Simulation summary

## Si(100)-(2×1), with one H on each dimer atom, reaction Si-H* + SiH3Cl → Si-Cl* + SiH4, 1.18 nm² cell, gas at 10 Pa
transition-state theory on r2SCAN+rVV10 results
remark: this method missed its lab check on sticking probabilities
lg(r_net / s⁻¹) per site, competing pathways excluded, T = 150 °C: -16.4
lg(r_net / s⁻¹) per site, competing pathways excluded, T = 250 °C: -12.9
lg(r_net / s⁻¹) per site, competing pathways excluded, T = 350 °C: -10.6
lg(r_net / s⁻¹) per site, competing pathways excluded, T = 450 °C: -8.8

## gaseous SiOF, name: fluorooxosilicon
binary-encounter-Bethe (BEB) theory on Hartree-Fock orbitals with an ωB97M-V threshold results
maximum total electron ionization cross section σ_max: 4.91 Å²

## Al1 Au4 (P213, #198), r2SCAN structure
PBEsol + Boltzmann transport with a constant mean free path results
remark: the same calculation in r2SCAN missed its lab check; the mean Hall coefficient's sign depends on the scattering that is assumed
ordinary low-field Hall coefficient RH at 295 K (negative for electrons): 1.09 ×10⁻¹⁰ m³/C

## a-Al2O3 surface, no adsorbates, reaction Al* + ZrCl4(g) → [1 Zr in Al's place, with 1 Cl adsorbed]* + AlCl3(g) at a top Al atom (originally bonded to 3 O), 1.11 nm² cell
rev-vdW-DF2//r2SCAN+rVV10 results
remark: not checked against measurements; one patch of a glass that a learned potential made
reaction energy ΔE of the surface conversion: -0.05 eV

## RuAl(110) (CsCl-type) / TaN(111) (rock-salt, 3 atomic layers, Ta-terminated) / RuAl(110) (CsCl-type) stack, listed from the bottom up, matched at 8:12:8 surface cells, strained by up to 3%, each crystal's close-packed rows turned from the last one's by 7° then 7°
RPBE results
remark: the same calculation in r2SCAN missed its lab check; an idealized interface
Wa, TaN/overlying RuAl interface: 4.57 J/m²

## amorphous SiO2 with 4.1 OH per nm², reaction O-H* + SiHCl3 → O-SiCl3* + H2 (first ligand exchange), 1.45 nm² cell
r2SCAN+rVV10 results
remark: one patch of a glass that a learned potential made; so low a frequency is only rough
lower bound on the magnitude of the unstable-mode frequency at the transition state: 182 1/cm

## BaPtSb (P-6m2), r2SCAN structure
LAK + Boltzmann transport with a constant mean free path results
remark: not checked against measurements; without dispersion, so weakly bound layers or chains may lie too far apart
relative resistivity change in a transverse magnetic field (orbital effect, averaged over three axes, B times mean free path of 100 T nm): 0.15 %
relative resistivity change in a transverse magnetic field (orbital effect, averaged over three axes, B times mean free path of 1000 T nm): 8.8 %
orbital magnetoresistance with field parallel to current (average of three axes, B times mean free path = 100 T nm): 0.053 %
orbital magnetoresistance with field parallel to current (average of three axes, B times mean free path = 1000 T nm): 1.7 %

## aqueous cleavage of the Si-O bond of Si(OH)2(O⁻)-OSiH3 (a cluster model of SiO2 in an alkali) by acid hydrolysis with H3O⁺, 3 further explicit waters, etchant at 1 mol/L, associative path
DLPNO-CCSD(T)/CBS//B3LYP-D4 plus ωB97M-V/SMD solvation results
remark: this method missed its lab check; in ωB97M-V/SMD it lies below a neighboring minimum, so is no barrier from that side
relative Gibbs energy of TS2 (2 H transfers, 25 °C, separated reactants = 0): 11.1 kJ mol⁻¹
Gibbs free energy change from the isolated reactants to the third transition state (coupled Si-O cleavage and H transfer) at 25 °C: 7.0 kJ mol⁻¹

## an intermediate of the gas-phase ligand exchange NbBr5 + Al(C2H5)3 → Nb(C2H5)Br4 + Al(C2H5)2Br, singlet, with both the old and the new bonds
ωB97X-D3(BJ) results
Al–Br separation for the bond created by the reaction: 2.40 angstrom
Mayer bond order of the new Al–Br bond made by the reaction: 0.55

## in-plane S divacancy in free-standing monolayer 2H-MoS2
HSE06 results
remark: such values missed their lab check
(+/0) defect level above the top of the valence band: -0.10 eV
(+/0) defect level below the bottom of the conduction band: 2.32 eV
(+1/0) transition level referenced to vacuum: -6.48 eV
(0/−) defect level above the top of the valence band: 1.64 eV
(0/−) defect level below the bottom of the conduction band: 0.58 eV
(0/-1) transition level referenced to vacuum: -4.73 eV

## N occupying the oxygen site in amorphous 1:1:4 In-Ga-Zn oxide, at an O site originally bonded to Zn at 1.91 Å, Zn at 1.95 Å, Zn at 1.96 Å, In at 2.18 Å
HSE06 results
remark: a learned potential made the glass; not checked against measurements, and a related check on crystals missed; the RPA puts such levels lower in energy; one site in one model
(+/−) defect level below the bottom of the conduction band: 0.82 eV

## gas-phase DEA reaction SnBr2 + e⁻ → SnBr + Br⁻
r2SCAN-D4//ωB97X-D3(BJ) results
remark: not checked against measurements
0 K thermochemical threshold energy: 0.09 eV

## Ge at the Σ17 (530)[001] symmetric tilt grain boundary in bcc Mo, one solute atom per 0.87 nm²
r2SCAN results
remark: only its sign was checked against measurements
ΔW_sep per solute atom (Rice-Wang), as-cleaved solute site, negative for embrittlement: -1.46 eV
areal change in separation energy caused by the solute, with no solute rearrangement to other sites on the fracture surface: -0.27 J/m²

## gaseous Sb(vinyl)⁻, doublet, anion of: vinylantimony
ωB97X-D3(BJ) results
central atom–ligand distance d(Sb–C): 2.132 angstrom

## gas-phase ion-pair formation e⁻ + TaCl(OMe) → TaCl⁻ + OCH3⁺ (rearranged) + e⁻
B2GP-PLYP-D3(BJ)//ωB97X-D3(BJ) results
remark: not checked against measurements; a ground state's spin is unsure
0 K thermochemical threshold energy: 11.59 eV

## hexagonal GaN, Bi incorporated on the Ga sublattice, with the pure elements as reservoirs
HSE06 results
remark: not checked against measurements
E_form (EF at midgap): 4.88 eV
thermodynamically stable charge state at EF = E_VBM + Eg/2: 1 e
E_form at the VBM (q = +2): 1.89 eV
E_form at the VBM (q = +1): 3.27 eV
E_form at the VBM (q = 0): 5.29 eV

## wurtzite GaN with Mg on 6.25% of the cation sites and compensating vacancies on 2.08% of the N sites, stress-free, one quasi-random Ga45Mg3N47 cell
r2SCAN results
remark: not checked against measurements
c-axis longitudinal speed of sound under open-circuit conditions: 7.98 km/s

## (10-16) twin boundary in WC-type TaN
r2SCAN results
site-to-nucleus distance of the largest interstitial site: 2.21 angstrom

## one Na atom on free-standing monolayer 1H-MoS2 with three empty S columns about one ring
HSE06+rVV10 on r2SCAN+rVV10 geometries results
remark: the same calculation in r2SCAN+rVV10 missed its lab check
adsorption energy at the most stable site, relative to the isolated atom (positive = bound): 2.85 eV
transition-state energy relative to the isolated atom, for passage through the sheet: 0.88 eV
ΔE at the most stable site, relative to an adatom on the defect-free sheet: -1.39 eV
energy difference between the penetration transition state and an adatom on the pristine sheet, positive if the transition state is higher: 2.35 eV

## a free-standing (110) film of 8 cation layers cut from polar orthorhombic (Pca21) HfO2, polar axis c, with 3 × (O added as a peroxide) on each face per 36 Å² cell
one-shot HSE06 on r2SCAN+rVV10 orbitals and geometries results
remark: this method missed its lab check; the k-mesh can miss a band edge
IP (bulk VBM, higher-vacuum-level side): 9.46 eV
ionization energy from the bulk VBM at the surface with the lower vacuum level: 9.01 eV

## monoclinic Ga2O3, Fe incorporated on the Ga sublattice, charge 0, spin 5/2, on the Ga site with 6 O at a mean 2.00 Å, about Cs symmetry, nucleus: O with 2 Ga at 1.83 to 1.95 Å and 1 Fe at 1.96 Å, 1.96 Å from the atom with the most spin, mean of 2 alike
HSE06 results
spin-up minus spin-down p occupation in the atom's PAW sphere: 0.107 electrons

## amorphous phase of In-Ga-Zn-O with 3:1:2 cation stoichiometry, H atom (of a hydroxyl; nearest O at 0.999 and 1.64 Å; its O has In at 2.21 Å (which has 6 O), In at 2.21 Å (5 O), In at 2.21 Å (6 O)) at interstitial H (charge +1; as a hydroxyl; nearest metals Ga at 2.4 Å, In at 2.6 Å, In at 2.6 Å, Zn at 2.7 Å and In at 2.8 Å)
LAK on r2SCAN geometries results
remark: such values missed their lab check, which had only other elements; a learned potential made the glass
²H quadrupole coupling constant C_Q: 0.191 MHz
quadrupolar asymmetry: 0.06

## O vacancy with added H near the interface of nitrided SiO2 on the polar faces of 4H-SiC, 0.9 Å into the amorphous SiO2 from interface 1, the Si face, (0001), of 4H-SiC against nitrided SiO2
HSE06 results
remark: one site in one model; shallow levels aren't counted; probably a metastable form
most stable defect charge state at the valence-band edge of 4H-SiC: 3 e
defect charge state with the Fermi level at the conduction band edge of 4H-SiC: -1 e

## gaseous SiEtF3⁻, doublet, anion of: ethyltrifluorosilane
ωB97X-D3(BJ) results
remark: the ion is at best metastable
maximum F-Si-F angle: 163 degrees

## loss of one H atom from adsorbed CH3CHNCH3 to the Cu(111) surface, leaving CH3CNCH3* and H*
harmonic transition-state theory on optB88-vdW//rev-vdW-DF2 results
remark: the same calculation in rev-vdW-DF2 missed its lab check on barriers
log10(k1/s⁻¹), forward step, T = 200 °C: 2.8
log10(k1/s⁻¹), forward step, T = 300 °C: 4.6
log10(k1/s⁻¹), forward step, T = 400 °C: 5.8
common logarithm of the rate constant of the back reaction in s⁻¹ per site, at 300 °C and unit coverages: 7.4
log₁₀ of the surface reaction probability per collision from the gas phase at 300 °C: -5.3

## amorphous In2O3, O atom (bonded to 3 In; 2.28 Å from the defect) at an O vacancy holding two H (charge +2; as one H on metal and a hydroxyl; the missing O was bonded to 4 In; nearest metals In at 1.9 Å, In at 2.2 Å, In at 2.3 Å, In at 2.5 Å and In at 3.7 Å)
r2SCAN results
remark: not checked against measurements; a learned potential made the glass; without the cell's charged background, about 0.2 eV higher per unit of positive charge; with the core hole its sign may differ
initial-state O 1s core-level shift (CLS) from the mean O binding energy in the defect-free film: 0.15 eV
initial-state O 1s core-level shift (CLS) from the same atom's binding energy in the pristine structure: 0.12 eV

## post-reactive complex for NbBr5 + Zn(C2H5)2 → Nb(C2H5)Br4 + Zn(C2H5)Br (ligand exchange, gas phase), singlet
ωB97M-V//ωB97X-D3(BJ) results
remark: not checked against measurements
relative enthalpy ΔH at 298 K (isolated reactants taken as zero): -129.0 kJ mol⁻¹

## GaN(000-1) with adsorbed H, neutral In atom on Ga's site, H on three top atoms in four, 1.05 nm² cell
rev-vdW-DF2//r2SCAN+rVV10 results
remark: r2SCAN+rVV10 missed its lab check
segregation energy from the sixth atomic layer to the second atomic layer, negative if favourable: -0.05 eV
E_seg(6→4), negative = favourable: -0.07 eV

## Ru (P63/mmc, #194), (3-1-20) facet, unreconstructed, terrace ending in a close pair of planes, vicinal to (10-10), second lowest-energy edge termination in PBEsol, whose least coordinated atom is Ru with 5 neighbours
PBEsol results
remark: not checked against measurements
work function: 4.4 eV
expt.: Ru (hcp, P63/mmc): work function = 4.52 eV (photoelectric)

## ZrO2 with the monoclinic P21/c crystal structure, clamped to the polar phase's (101) plane at -3% biaxial strain, in its own lowest orientation
LDA results
remark: not checked against measurements; the monoclinic phase is strongly distorted
⟨ε^S⟩, static relative permittivity: 23.0
static permittivity normal to the film (at fixed strain, with its long axis at about 45° to the film's normal, its twofold axis in the film's plane and the normal within its acute angle): 21.8
ε∞ (mean): 5.30
smallest principal component of the clamped static dielectric tensor: 17.9
intermediate principal value of the clamped static dielectric tensor: 21.1
highest principal static k value at fixed strain: 30.1

## zinc blende AlAs, H incorporated on the As sublattice
G₀W₀@r2SCAN + r2SCAN relaxation energies results
remark: not converged with the cell's size; not checked against measurements
(2+/0) defect level above the top of the valence band: 1.03 eV

## an antiparallel bilayer of GaSe in AbbA CbbC stacking, sites lettered from the bottom, anions in capitals
r2SCAN+rVV10 results
remark: not checked against measurements
valence band edge vs. the vacuum level above the top surface (at 0.14 of the way along Γ→K): -5.724 eV
contribution of layer 1 from the bottom to the valence band maximum: 50 %
contribution of layer 2 from the bottom to the valence band maximum: 50 %
energy of the conduction band bottom at the zone centre with the top-side vacuum level set to zero: -3.689 eV
CBM weight on layer 1 from the bottom: 50 %
CBM weight on layer 2 from the bottom: 50 %